Calculated properties

compound  system  theory  remark  result
bare (010) facet of the β polymorph of Ga₂O₃  ordered monolayer of the amine C12H27N (R-NH2 → RNH2*, R = dodecyl), 1.46 molecules/nm², 1 per cell  r2SCAN+rVV10 on rev-vdW-DF2 geometries  this kind of calculation missed its lab check; such changes were mostly too negative  work function shift ΔΦ on coating (vacuum-level step, excluding band bending) -0.91 eV
unmodified RuO₂ (110) surface  ordered monolayer of the amine C8H19N (R-NH2 → RNH2*, R = octyl), 2.55 molecules/nm², 1 per cell  rev-vdW-DF2  this kind of calculation missed its lab check; r2SCAN+rVV10's magnetism here may be an artefact; such changes were mostly too negative; without spin, though the layer may be magnetic  work function difference (coated minus uncoated) -1.79 eV
clean Pt(111) single-crystal surface  ordered monolayer of the thiol C6H5F9S (R-SH → RS* + ½ H2, R = 1H,1H,2H,2H-perfluorohexyl), 3 molecules/nm², 1 per cell  rev-vdW-DF2  this kind of calculation missed its lab check; such changes were mostly too negative  work function difference (coated minus uncoated) -0.92 eV
hydroxylated m-HfO₂(1̄11) with 2.3 μ1-OH and 2.3 bridging OH per nm²  ordered monolayer of the silanetriol C10H7F17O3Si (O-H* + R-Si(OH)3 → O-Si(OH)2R* + H2O, R = 1H,1H,2H,2H-perfluorodecyl), 2.29 molecules/nm², 1 per cell  r2SCAN+rVV10 on rev-vdW-DF2 geometries  this kind of calculation missed its lab check; such changes were mostly too negative; the silanes aren't cross-linked; protons moved, so the layer isn't quite the equation's product; includes a rearrangement of the surface  work function shift ΔΦ on coating (vacuum-level step, excluding band bending) -0.26 eV
unmodified GaN (101̄0) surface  ordered monolayer of the amine C10H6F17N (R-NH2 → RNH2*, R = 1H,1H,2H,2H-perfluorodecyl), 2.43 molecules/nm², 2 per cell  optB88-vdW on rev-vdW-DF2 geometries  this kind of calculation missed its lab check; such changes were mostly too negative; protons moved, so the layer isn't quite the equation's product  work function shift ΔΦ on coating (vacuum-level step, excluding band bending) 0.11 eV
uncoated rutile-phase TiO₂(110)  ordered monolayer of the carboxylic acid C8H8O2 (R-COOH → RCOO* + H*, R = benzyl, H* on a surface anion), 3.49 molecules/nm², 2 per cell  optB88-vdW on rev-vdW-DF2 geometries  this kind of calculation missed its lab check; sensitive to the slab's thickness; such changes were mostly too negative  work function shift ΔΦ on coating (vacuum-level step, excluding band bending) -1.00 eV
4H-SiC(0001):OH, with a 1:1 ratio of OH to top-layer Si atoms  ordered monolayer of the silanetriol C7H10O3Si (O-H* + R-Si(OH)3 → O-Si(OH)2R* + H2O, R = benzyl), 3.49 molecules/nm², 2 per cell  rev-vdW-DF2  this kind of calculation missed its lab check; on the hexagonally stacked one of this polytype's two terraces; such changes were mostly too negative; the silanes aren't cross-linked; the uncoated slab has two close forms, which differ in work function  work function shift ΔΦ on coating (vacuum-level step, excluding band bending) 0.65 eV
unmodified TiC (100) surface  ordered monolayer of the thiol C8H18S (R-SH → RS* + ½ H2, R = octyl), 5.36 molecules/nm², 1 per cell  optB88-vdW on rev-vdW-DF2 geometries  this kind of calculation missed its lab check; such changes were mostly too negative; noisy by about 0.05 eV  work function difference (coated minus uncoated) -2.11 eV
Si(111), with one H on each top Si atom  ordered monolayer of the alkene C13H24 (Si-H* + R-CH=CH2 → Si-CH2CH2R*, R = undec-10-enyl), 3.13 molecules per nm², 2 per cell  optB88-vdW on rev-vdW-DF2 geometries  this kind of calculation missed its lab check; such changes were mostly too negative  work function shift ΔΦ on coating (vacuum-level step, excluding band bending) -0.49 eV
theta-TaN(0001) terminated by Ta  ordered monolayer of the thiol C18H38S (R-SH → RS* + ½ H2, R = octadecyl), 5.38 molecules/nm², 2 per cell  r2SCAN+rVV10 on rev-vdW-DF2 geometries  this kind of calculation missed its lab check; such changes were mostly too negative  work function difference (coated minus uncoated) -2.71 eV
bare Ir(111)  ordered monolayer of the thiol C6HF5S (R-SH → RS* + ½ H2, R = pentafluorophenyl), 3.14 molecules per nm², 2 per cell  optB88-vdW on rev-vdW-DF2 geometries  this kind of calculation missed its lab check; such changes were mostly too negative; noisy by about 0.05 eV; a ring has leant over, and binds through its carbons  work function difference (coated minus uncoated) -0.33 eV
unmodified RuAl (110) surface  ordered monolayer of the thiol C6HF5S (R-SH → RS* + ½ H2, R = pentafluorophenyl), 3.99 molecules/nm², 2 per cell  r2SCAN+rVV10 on rev-vdW-DF2 geometries  this kind of calculation missed its lab check; r2SCAN+rVV10's magnetism here may be an artefact; such changes were mostly too negative; a packing with broken molecules is lower, so the layer may not last  work function difference (coated minus uncoated) 0.26 eV
clean W(110) single-crystal surface  ordered monolayer of the thiol C18H38S (R-SH → RS* + ½ H2, R = octadecyl), 3.54 molecules/nm², 1 per cell  BEEF-vdW on rev-vdW-DF2 geometries  this kind of calculation missed its lab check; such changes were mostly too negative  work function difference (coated minus uncoated) -2.02 eV
clean Co(0001) single-crystal surface  ordered monolayer of the carboxylic acid C12H22O2 (R-COOH → RCOO* + ½ H2, R = undec-10-enyl), 5.44 molecules/nm², 2 per cell  BEEF-vdW on rev-vdW-DF2 geometries  this kind of calculation missed its lab check; such changes were mostly too negative  work function difference (coated minus uncoated) -1.02 eV
clean Ag(111) single-crystal surface  ordered monolayer of the amine C18H39N (R-NH2 → RNH2*, R = octadecyl), 4.63 molecules/nm², 1 per cell  BEEF-vdW on rev-vdW-DF2 geometries  this kind of calculation missed its lab check; such changes were mostly too negative  work function difference (coated minus uncoated) -2.34 eV
bare (001) facet of the β polymorph of Mo₂N  ordered monolayer of the carboxylic acid C19H38O2 (R-COOH → RCOO* + ½ H2, R = octadecyl), 3.69 molecules/nm², 2 per cell  optB88-vdW on rev-vdW-DF2 geometries  this kind of calculation missed its lab check; r2SCAN+rVV10's magnetism here may be an artefact; such changes were mostly too negative; noisy by about 0.05 eV  work function difference (coated minus uncoated) -0.86 eV
bare Rh(111)  ordered monolayer of the carboxylic acid C7H6O2 (R-COOH → RCOO* + ½ H2, R = phenyl), 3.22 molecules per nm², 1 per cell  rev-vdW-DF2  this kind of calculation missed its lab check; such changes were mostly too negative  work function difference (coated minus uncoated) -1.58 eV
unmodified TiN (100) surface  ordered monolayer of the phosphonic acid C6H6F9O3P (R-PO(OH)2 → RPO3H* + ½ H2, R = 1H,1H,2H,2H-perfluorohexyl), 3.74 molecules/nm², 2 per cell  rev-vdW-DF2  this kind of calculation missed its lab check; such changes were mostly too negative  work function difference (coated minus uncoated) 2.15 eV
clean Al(111) single-crystal surface  ordered monolayer of the thiol C18H38S (R-SH → RS* + ½ H2, R = octadecyl), 4.84 molecules/nm², 1 per cell  rev-vdW-DF2  this kind of calculation missed its lab check; such changes were mostly too negative; a thicker slab binds a little more weakly  work function difference (coated minus uncoated) -0.84 eV
bare rutile GeO2(110)  ordered monolayer of the amine C6H7N (R-NH2 → RNH2*, R = phenyl), 3.74 molecules per nm², 2 per cell  optB88-vdW on rev-vdW-DF2 geometries  this kind of calculation missed its lab check; sensitive to the slab's thickness; such changes were mostly too negative; not every molecule is bonded to the surface  work function shift ΔΦ on coating (vacuum-level step, excluding band bending) -2.86 eV
bare WC(0001), ending in W  ordered monolayer of the amine C8H19N (R-NH2 → RNH2*, R = octyl), 4.55 molecules/nm², 1 per cell  optB88-vdW on rev-vdW-DF2 geometries  this kind of calculation missed its lab check; such changes were mostly too negative; noisy by about 0.05 eV  work function difference (coated minus uncoated) -2.80 eV
bare Ni(111)  ordered monolayer of the carboxylic acid C5H10O2 (R-COOH → RCOO* + ½ H2, R = butyl), 4.81 molecules per nm², 1 per cell  rev-vdW-DF2  this kind of calculation missed its lab check; such changes were mostly too negative  work function difference (coated minus uncoated) -1.57 eV
bare AlN(10-10)  ordered monolayer of the sulfonic acid C12H26O3S (R-SO3H → RSO3* + H*, R = dodecyl, H* on a surface anion), 2.59 molecules per nm², 2 per cell  BEEF-vdW on rev-vdW-DF2 geometries  this kind of calculation missed its lab check; such changes were mostly too negative  work function shift ΔΦ on coating (vacuum-level step, excluding band bending) -0.24 eV
unmodified MgO (100) surface  ordered monolayer of the phosphonic acid C10H6F17O3P (R-PO(OH)2 → RPO3H* + H*, R = 1H,1H,2H,2H-perfluorodecyl, H* on a surface anion), 3.79 molecules/nm², 2 per cell  r2SCAN+rVV10 on rev-vdW-DF2 geometries  this kind of calculation missed its lab check; such changes were mostly too negative; protons moved, so the layer isn't quite the equation's product; the molecules pull a cation off the surface, and may etch it  work function shift ΔΦ on coating (vacuum-level step, excluding band bending) 1.69 eV
bare wurtzite ZnO(10-10)  ordered monolayer of the carboxylic acid C13H23F3O2 (R-COOH → RCOO* + H*, R = 12,12,12-trifluorododecyl, H* on a surface anion), 2.98 molecules per nm², 1 per cell  optB88-vdW on rev-vdW-DF2 geometries  this kind of calculation missed its lab check; such changes were mostly too negative  work function shift ΔΦ on coating (vacuum-level step, excluding band bending) -0.16 eV
bare Nb(110)  ordered monolayer of the thiol C18H38S (R-SH → RS* + ½ H2, R = octadecyl), 5.21 molecules per nm², 2 per cell  BEEF-vdW on rev-vdW-DF2 geometries  this kind of calculation missed its lab check; such changes were mostly too negative  work function difference (coated minus uncoated) -2.14 eV
clean Ru(0001) single-crystal surface  ordered monolayer of the phosphonic acid C12H27O3P (R-PO(OH)2 → RPO3H* + ½ H2, R = dodecyl), 3.97 molecules/nm², 1 per cell  optB88-vdW on rev-vdW-DF2 geometries  this kind of calculation missed its lab check; such changes were mostly too negative; noisy by about 0.05 eV  work function difference (coated minus uncoated) -2.54 eV
clean Au(111) single-crystal surface  ordered monolayer of the carboxylic acid C13H23F3O2 (R-COOH → RCOO* + ½ H2, R = 12,12,12-trifluorododecyl), 3.92 molecules/nm², 2 per cell  optB88-vdW on rev-vdW-DF2 geometries  this kind of calculation missed its lab check; such changes were mostly too negative; noisy by about 0.05 eV; without the herringbone reconstruction  work function difference (coated minus uncoated) 0.54 eV
clean Ti(0001) single-crystal surface  ordered monolayer of the amine C12H27N (R-NH2 → RNH2*, R = dodecyl), 4.49 molecules/nm², 1 per cell  BEEF-vdW on rev-vdW-DF2 geometries  this kind of calculation missed its lab check; r2SCAN+rVV10's magnetism here may be an artefact; such changes were mostly too negative; without spin, though the layer may be magnetic  work function difference (coated minus uncoated) -2.61 eV
bare Ta(110)  ordered monolayer of the alkyne C10H18 (R-C≡CH → RCC* + ½ H2, R = octyl), 4.35 molecules per nm², 1 per cell  optB88-vdW on rev-vdW-DF2 geometries  this kind of calculation missed its lab check; such changes were mostly too negative; noisy by about 0.05 eV  work function difference (coated minus uncoated) -0.94 eV
bare Mo(110)  ordered monolayer of the alcohol C4H10O (R-OH → RO* + ½ H2, R = butyl), 4.09 molecules per nm², 2 per cell  r2SCAN+rVV10 on rev-vdW-DF2 geometries  this kind of calculation missed its lab check; such changes were mostly too negative  work function difference (coated minus uncoated) -2.05 eV
unmodified NiAl (110) surface  ordered monolayer of the carboxylic acid C3H6O2 (R-COOH → RCOO* + ½ H2, R = ethyl), 3.46 molecules/nm², 2 per cell  optB88-vdW on rev-vdW-DF2 geometries  this kind of calculation missed its lab check; such changes were mostly too negative; noisy by about 0.05 eV  work function difference (coated minus uncoated) -1.69 eV